DFT results

r²SCAN run on Cr₅Ga (P-3m1), (12-32) facet finished: WF = 3.96 eV
r²SCAN run on CsCl-type HfCo, (221) facet finished: WF = 3.55 eV
r²SCAN run on TaFeAs (Pnma), (111) facet finished: WF = 4.31 eV
r²SCAN run on Zr₂ReIn (Fm-3m), (110) facet finished: WF = 4.28 eV
r²SCAN run on Th2Al2C3 (Pnnm), (210) surface finished: WF = 3.18 eV
r²SCAN run on Mn5Si3-type Zr₅Si₃ (P6₃/mcm), (0001) facet finished: WF = 3.24 eV
r²SCAN run on LaMgNi₄ (F-43m), (110) facet finished: WF = 3.59 eV
r²SCAN run on Y₃N₂ (R-3m), (0001) facet finished: WF = 3.54 eV
r²SCAN run on Y₁₂Co₆Te (Im-3), (100) facet finished: WF = 3.07 eV
r²SCAN run on Y₁₂Ni₆Pb (Im-3), (110) facet finished: WF = 3.50 eV
r²SCAN run on YFe₂Ge₂ (I4/mmm), (103) facet finished: WF = 4.03 eV
r²SCAN run on Hf₂NbAl (Fm-3m), (331) facet finished: WF = 4.04 eV
r²SCAN run on Fe₂CoAl (F-43m), (210) facet finished: WF = 4.28 eV
r²SCAN run on WSi (P2₁3), (201) facet finished: WF = 4.58 eV
r²SCAN run on HfCoGe (Pnma), (112) facet finished: WF = 4.33 eV
r²SCAN run on NiAs-type manganese monoantimonide (P6₃/mmc), (11-24) facet finished: WF = 4.37 eV